Computed values

[r²SCAN] NiIrGa2 [P4/mmm]: mean Bader basin volume V_Bader of Ni = 12.1 Å3, mean Bader basin volume V_Bader of Ir = 18.0 Å3, mean Bader basin volume V_Bader of Ga = 10.8 Å3